{"compound": "substitutional defect Si_Mo in an unsupported 2H-MoTe2 sheet one monolayer thick", "method": "r2SCAN+rVV10", "remark": "a lower bound, as the guest's own compounds aren't counted; not checked against measurements", "formation energy when neutral (Mo-rich, with Si from diamond-structure Si) [eV]": 2.92, "formation energy when neutral (Te-rich, with Si from diamond-structure Si) [eV]": 2.26}
{"compound": "an adatom of Ti on free-standing monolayer PdS2 (pentagonal)", "method": "r2SCAN+rVV10", "remark": "not checked against measurements", "formation energy when neutral (from hcp Ti) [eV]": -1.32}
{"compound": "O on S's site in free-standing monolayer 1T-PtS2", "method": "r2SCAN+rVV10", "remark": "not checked against measurements", "formation energy when neutral (from O2 gas and α-S) [eV]": 0.05}
{"compound": "Nb-for-Zr substitution in a freestanding 1T-phase ZrS2 monolayer", "method": "rev-vdW-DF2", "remark": "not checked against measurements", "formation energy when neutral (from bcc Nb and hcp Zr) [eV]": 2.22}